| Crystal | System | Functional | Remark | Log10 of the reverse rate constant in s⁻¹ (250 °C) |
|---|---|---|---|---|
| aminated m-HfO2(001) with 3.8 bridging NH2/nm² and 3.8 bridging OH/nm² | reaction MoF6 → MoF5* + F*, 1.06 nm² cell, gas at 10 Pa | transition-state theory on HSE06-D3(BJ)//r2SCAN+rVV10 | r2SCAN+rVV10 missed its lab check on sticking probabilities; other bonds change too; the slab has a lower form | 0.9 |